| Formula | Space group | Theory | CBM effective mass [m₀] |
|---|---|---|---|
| CsRbZrCl6 | P-31c, No. 163 | r²SCAN+rVV10 | 19.00 |
| Ba2Cu2PuSe5 | C2/m, No. 12 | r²SCAN+rVV10 | 16.00 |
| Na14Mg2S9 | P-3, No. 147 | DFT (r2SCAN) | 0.33 |
| K3NaO(NO2)2 | Immm | DFT (r2SCAN) | 6.50 |
| MnGaIO6 | P-31c, No. 163 | DFT (r2SCAN) | 0.44 |
| Ac2UNpO8 | P-1, No. 2 | DFT (r2SCAN) | 30.00 |
| MnFe2I8 | C2/m | r²SCAN+U+rVV10 | 4.70 |
| BaAuScSe3 | Cmcm, No. 63 | r²SCAN+rVV10 | 1.10 |